DFT results

## TaNb2WS8 (space group Pmm2), Sb substituting for S (next to 1 Nb and 2 Ta), 1 in 16
HSE06 results
remark: doubtful: it includes the strain energy of another functional's geometry
ΔE_sub: 2.31 eV

## vanadium(II) sulfide (space group P-6m2, hexagonal), substitutional Ti impurity at the vanadium site, 1 of 18 replaced
r2SCAN+D3(BJ)-ATM+SOC results
ΔE_sub: -1.13 eV

## sodium hexafluorobismuthate (space group R-3, rhombohedral), substitutional Li impurity at the Na site, 1 of 4 replaced
PBEsol results
ΔE_sub: 0.06 eV

## AuSiAs (space group P1, triclinic), substitutional Sn impurity at the Si site (site 2 of 2), 1 of 12 replaced
HSE06 results
ΔE_sub: 0.34 eV

## Mg3Cd3SSe5 (space group Cm, monoclinic), substitutional Bi impurity at the Mg site (site 2 of 3), 1 of 9 replaced
PBEsol results
ΔE_sub: 3.34 eV

## Pt5ZnAs (space group P4/mmm, tetragonal), substitutional P impurity at the As site, 1 of 4 replaced
PBEsol results
ΔE_sub: -0.80 eV

## IrPtCuAl (space group F-43m, cubic), substitutional Au impurity at the Pt site, 1 of 8 replaced
r2SCAN results
ΔE_sub: 1.00 eV

## TiS (space group P-6m2), Br substituting for S, 1 in 18
LDA results
remark: doubtful: it includes the strain energy of another functional's geometry
ΔE_sub: 2.20 eV

## Ta2AgF12 (space group P-1), O substituting for F (site 4 of 6), 1 in 24
r2SCAN+D3(BJ)-ATM results
ΔE_sub: 2.85 eV

## Hf2GaC (space group R3m, rhombohedral), substitutional Si impurity at the Ga site, 1 of 7 replaced
PET-MAD-S 1.6 (machine-learned potential) results
ΔE_sub: -0.06 eV

## La8Ge5Bi (space group I-4, tetragonal), substitutional Ga impurity at the Ge site (site 1 of 2), 1 of 10 replaced
LDA results
remark: doubtful: it includes the strain energy of another functional's geometry
ΔE_sub: 0.90 eV

## Ru3Pt4NiAl4 (space group Cm, monoclinic), substitutional Au impurity at the Pt site (next to 3 Al and 5 Ru), 1 of 12 replaced
optB88-vdW results
remark: doubtful: it includes the strain energy of another functional's geometry
ΔE_sub: 0.82 eV

## TiPt12Sn3 (space group P4/mmm, tetragonal), substitutional In impurity at the Sn site (site 1 of 2), 1 of 6 replaced
PBEsol results
ΔE_sub: -0.18 eV

## hafnium disilicide (space group C2/c, monoclinic), substitutional Nb impurity at the Hf site, 1 of 10 replaced
optPBE-vdW results
remark: doubtful: it includes the strain energy of another functional's geometry
ΔE_sub: 0.65 eV

## Mo2GaC MAX phase (space group P63/mmc, hexagonal), substitutional Ni impurity at the Mo site, 1 of 16 replaced
HSE06 results
ΔE_sub: 0.28 eV

## L10 VIr (space group P4/mmm, tetragonal), substitutional Ni impurity at the vanadium site, 1 of 16 replaced
SevenNet-0 (machine-learned potential) results
ΔE_sub: 0.28 eV